First-principles data

optB88-vdW run on VCrRu10 (space group P1) (remark: doubtful: it includes the strain energy of another functional's geometry) finished: formation energy referenced to the Cm phases of CrRu5 and VRu5 = -0.158 meV atom⁻¹